Calculated properties

## (010) Ge<sub>7</sub>C surface (Cm, monoclinic), 5.7 Å film
PBEsol results
mean distance to the closest neighbouring atom: 2.224 Å
film thickness measured between the outermost atomic centers: 4.901 Å
shortest interatomic contact: 1.882 Å

## InAlAsSb (R3m), (11-20) surface, 8.7 Å film
PBEsol results
mean distance to the closest neighbouring atom: 2.544 Å
film thickness measured between the outermost atomic centers: 7.187 Å
shortest interatomic contact: 2.430 Å

## (111) L12 NbRu<sub>3</sub> surface, 4.5 Å film
PBE results
mean distance to the closest neighbouring atom: 2.575 Å
film thickness measured between the outermost atomic centers: 2.073 Å
shortest interatomic contact: 2.575 Å

## (001) ε-FeSi-type NiSi surface, 4.5 Å film
PBEsol results
mean distance to the closest neighbouring atom: 2.272 Å
film thickness measured between the outermost atomic centers: 2.826 Å
shortest interatomic contact: 2.254 Å

## (11-20) CoPdNi surface (P3m1, trigonal), 6.5 Å film
PBEsol results
mean distance to the closest neighbouring atom: 2.394 Å
film thickness measured between the outermost atomic centers: 5.403 Å
shortest interatomic contact: 2.312 Å

## Cs2PdI6 (I4/mmm), (100) surface, 13.3 Å film
r2SCAN results
mean distance to the closest neighbouring atom: 2.977 Å
film thickness measured between the outermost atomic centers: 12.78 Å
shortest interatomic contact: 2.655 Å

## (110) Fe<sub>5</sub>PtNi<sub>4</sub> surface (Pmmm, orthorhombic), 6.3 Å film
PBE results
mean distance to the closest neighbouring atom: 2.493 Å
film thickness measured between the outermost atomic centers: 4.380 Å
shortest interatomic contact: 2.477 Å

## (010) In<sub>2</sub>GaSb<sub>3</sub> surface (Imm2, orthorhombic), 20.7 Å film
PBE results
mean distance to the closest neighbouring atom: 2.760 Å
film thickness measured between the outermost atomic centers: 18.75 Å
shortest interatomic contact: 2.693 Å

## (110) cubic AlN surface (F-43m, cubic), 10.8 Å film
PBEsol results
mean distance to the closest neighbouring atom: 1.856 Å
film thickness measured between the outermost atomic centers: 9.274 Å
shortest interatomic contact: 1.788 Å

## (10-10) NbReSi surface (P-62m, hexagonal), 17.7 Å film
PBEsol results
mean distance to the closest neighbouring atom: 2.509 Å
film thickness measured between the outermost atomic centers: 16.13 Å
shortest interatomic contact: 2.349 Å

## (001) Sc<sub>2</sub>TaNbO<sub>8</sub> surface (Immm, orthorhombic), 3.4 Å film
PBEsol results
mean distance to the closest neighbouring atom: 1.999 Å
film thickness measured between the outermost atomic centers: 2.492 Å
shortest interatomic contact: 1.985 Å

## (010) AgBiS surface (Pnma, orthorhombic), 8.8 Å film
PBE results
mean distance to the closest neighbouring atom: 2.498 Å
film thickness measured between the outermost atomic centers: 7.090 Å
shortest interatomic contact: 2.446 Å

## (11-20) CoAl<sub>2</sub> surface (P-3m1, trigonal), 4.1 Å film
PBEsol results
mean distance to the closest neighbouring atom: 2.366 Å
film thickness measured between the outermost atomic centers: 2.909 Å
shortest interatomic contact: 2.177 Å

## RuCoSi<sub>2</sub>, film, in (001) orientation,, about 9 Å thick, with Ni for the outermost Ru
PBEsol results
mean distance to the closest neighbouring atom: 2.304 Å
distance between the outermost atomic planes: 7.299 Å
shortest interatomic distance between a substituted site and the remainder of the film: 2.273 Å

## (11-20) Si<sub>2</sub>CGe surface (P3m1, trigonal), 5.1 Å film
PBEsol results
mean distance to the closest neighbouring atom: 1.996 Å
film thickness measured between the outermost atomic centers: 4.588 Å
shortest interatomic contact: 1.797 Å

## ordered InSe<sub>0.5</sub>S<sub>0.5</sub> (P3m1, trigonal), nanosheet, 3 layers
PBE+D3(BJ) results
mean distance to the closest neighbouring atom: 2.598 Å
distance between the outermost atomic planes: 21.61 Å
average interlayer distance d: 8.166 Å